rev-vdW-DF2 gives the reaction CH3C(O)2CHC(CH3)O* → acac* + O* on Rh(111) (acac: acetylacetonate) (remark: this method missed its lab check) an intrinsic activation energy of the surface step, from the adsorbed reactant of 0.11 eV.